First-principles data

According to DFT (r2SCAN), Fe5TiO9 (space group Cc) has a calculated minimum vertical gap between the valence and conduction bands of 0.30 eV.

According to r2SCAN+U, Co<sub>3</sub>Cu<sub>4</sub>O<sub>8</sub>Rh (space group No. 166) has a net spin moment of 0.0 Bohr magnetons per atom.